wurtzite GaN [P63mc], Hf on Ga's site, charge +1 by r2SCAN => nearest-neighbor Hf–N distance (3 N atoms) 2.03 Å, Hf–N bond-stretching stiffness for each of the 3 N atoms closest to Hf 15.4 eV/Å², d(Hf–N) for the 4th nearest N atom 2.04 Å, spring constant along the line from hafnium to the 4th closest nitrogen atom 14.3 eV/Å²
cubic BN, hafnium dopant on a boron site (Hf(B)), defect charge of +1 by r2SCAN => nearest-neighbor Hf–N distance (4 N atoms) 1.90 Å, Hf–N bond-stretching stiffness for each of the 4 N atoms closest to Hf 31.3 eV/Å²